## CaZnAsH [R-3m, rhombohedral], (11-20) surface plane, 10.2 Å thin film
HSE06 results
IP: 4.52 eV

## Zr₄SnSe₁₀ (zirconium tin selenide) [C2/m, monoclinic], ultrathin sheet, layer count 1
r2SCAN+rVV10 results
IP: 6.07 eV

## NaCaP (sodium calcium phosphide) [F-43m, cubic], (110) surface plane, 19.0 Å thin film
HSE06 results
IP: 4.22 eV

## GaTeSiAs [P3m1, trigonal], ultrathin sheet, layer count 1
GAM results
remark: doubtful
IP: 5.26 eV

## CaMnF₆ (calcium manganese fluoride) [C2/m, monoclinic], (010) surface plane, 14.3 Å thin film
LDA results
IP: 7.28 eV

## Ga₄AlAs₃Sb₂ [R3m, rhombohedral], (11-20) surface plane, 4.1 Å thin film
r2SCAN results
IP: 5.37 eV

## Li₃CuCl₄ (lithium copper chloride) [R3m, rhombohedral], (11-20) surface plane, 9.5 Å thin film
HSE06 results
IP: 6.14 eV

## In₂Ga₂N₃As [Cm, monoclinic], (010) surface plane, 3.4 Å thin film
HSE06 results
IP: 5.95 eV

## lead metastannate [C2/m, monoclinic], (100) surface plane, 12.6 Å thin film
r2SCAN results
IP: 6.81 eV

## Ba₂TaN₃ (barium tantalum nitride) [C2/c, monoclinic], (001) surface plane, 6.6 Å thin film
r2SCAN results
IP: 3.50 eV

## silicon monophosphide [R-3m, rhombohedral], ultrathin sheet, layer count 1
HSE06+D3 results
IP: 6.41 eV

## HgPtCl₆ (mercury platinum chloride) [C2/m, monoclinic], ultrathin sheet, layer count 1
HISS results
IP: 8.29 eV

## BaTlAs (barium thallium arsenide) [P3m1, trigonal], (11-20) surface plane, 11.5 Å thin film
optB88-vdW results
IP: 3.70 eV

## CdZn₂STe₂ [Imm2, orthorhombic], (100) surface plane, 12.6 Å thin film
PBEsol results
IP: 5.25 eV

## ordered WS₁.₅Se₀.₅ [Pc, monoclinic], ultrathin sheet, layer count 1
LDA results
remark: doubtful
IP: 5.40 eV

## AgCd₂GaS₄ (silver cadmium gallium sulfide) [I-42m, tetragonal], (100) surface plane, 8.6 Å thin film
HSE12 results
IP: 7.09 eV

## Cs₂PbF₂Cl₂ [I4/mmm, tetragonal], (100) surface plane, 12.2 Å thin film
PBEsol results
IP: 4.95 eV

## antiferroelectric sodium cyanide, (001) surface plane, 14.6 Å thin film
MS1 results
IP: 7.54 eV

## TlAt [Fm-3m], (001) surface, 7.0 Å film
PBEsol+SOC results
IP: 4.59 eV

## AcCuTeO6 [P312], (11-20) surface, 10.4 Å film
r2SCAN results
IP: 6.49 eV

## KBiSeTe [R3m], (11-20) surface, 4.4 Å film
HISS+SOC results
IP: 4.96 eV

## Ga3AlPAs3 [P3m1], (11-20) surface, 5.9 Å film
r2SCAN+D4 results
IP: 5.67 eV

## RbFeS₂ (rubidium iron sulfide) [C2/c, monoclinic], (001) surface plane, 9.5 Å thin film
PBEsol results
IP: 4.52 eV

## KAsSeO₆ [P312, trigonal], (11-20) surface plane, 4.8 Å thin film
PBEsol results
IP: 6.76 eV

## AgSnSb [F-43m], (110) surface, 7.1 Å film
HSE06 results
IP: 4.37 eV

## AuAsO₄ [I-4, tetragonal], (100) surface plane, 15.1 Å thin film
TASK results
IP: 8.19 eV

## Cd4HgS5 [Imm2], (100) surface, 8.3 Å film
TASK results
IP: 6.15 eV

## ordered Sn₀.₂₅Si₀.₂₅Ge₀.₅ [Pmc2₁, orthorhombic], (010) surface plane, 21.3 Å slab, dangling bonds saturated with H
TASK results
IP: 4.20 eV

## CdSn₃Se₄ (cadmium tin selenide) [R-3m, rhombohedral], (10-10) surface plane, 4.8 Å thin film
LDA results
IP: 4.85 eV

## InGaTe₃ (indium gallium telluride) [C2, monoclinic], (100) surface plane, 6.4 Å thin film
HISS+SOC results
IP: 5.95 eV

## ordered InSe₀.₅S₀.₅ [P6₃mc, hexagonal], ultrathin sheet, N = 4 layers
MS-B86bl results
IP: 5.54 eV

## ordered Sn₀.₂₅Ge₀.₇₅ [Cmcm, orthorhombic], (001) surface plane, 8.3 Å slab, dangling bonds saturated with H
PBEsol+D3(BJ) results
IP: 4.42 eV